Computed values

Crystal, System, Method, Remark, Length of the hop over the barrier [Å], Largest net move of an atom of the glass in the hop over the barrier [Å], Barrier of that single hop from its shallower side (at coarser settings) [eV], Barrier of that single hop from its deeper side (at coarser settings) [eV]
amorphous InGaZnO4, "one He atom, at one cell's bottleneck, in a ring of 1 Ga, 1 In, 2 Zn and 4 O atoms, centred 1.58 Å from the nearest atom of the undisturbed glass, closest contact He to Zn 1.85 Å", r2SCAN+rVV10, a learned potential made the glass, 4.6, 0.5, 0.89, 1.12